Calculated properties

| Formula | Method | Remark | Result |
|---|---|---|---|
| Fm-3m ThN(100) on Fm-3m Ag(111), fit 2 | r2SCAN+rVV10 | - | work of separation (WoS) 1.93 J/m2; shortest film–substrate distance 3.07 Å; contact potential difference -2.02 eV |
| film of NaScO2(0001) on SnS2(0001) | r2SCAN+rVV10 | - | work of separation (WoS) 0.462 J/m2; shortest film–substrate distance 2.96 Å; interface dipole (ID) -3.13 eV |
| film of BaMg2Bi2(0001) on rhombohedral MoS2(0001) | r2SCAN+rVV10 | - | work of separation (WoS) 0.457 J/m2; shortest film–substrate distance 2.75 Å; interface dipole (ID) -0.553 eV |
| film of Rb2Te(110) on AgCuS(110), lattice match 2 | r2SCAN+rVV10 | - | work of separation (WoS) 0.658 J/m2; shortest film–substrate distance 2.56 Å; interface dipole (ID) -1.45 eV |
| film of IrF3(01-12) on SrCO3(101), lattice match 2 | r2SCAN+rVV10 | - | work of separation (WoS) 1.49 J/m2; shortest film–substrate distance 2.06 Å; interface dipole (ID) 3.22 eV |
| I4mm BaSrTi2O6(100) [perovskite (110)] on Pm-3m CsCl(110) | r2SCAN+rVV10 | - | work of separation (WoS) 0.755 J/m2; shortest film–substrate distance 2.86 Å; interface dipole (ID) 1.43 eV |
| film of Au(111) on AgInTe2(110), lattice match 2 | r2SCAN+rVV10 | this method failed a lab check: work of separation | work of separation (WoS) 0.962 J/m2 |
| film of LaS(100) on Bi2SiO5(110) | r2SCAN+rVV10 | this method failed a lab check: work of separation | work of separation (WoS) 2.10 J/m2 |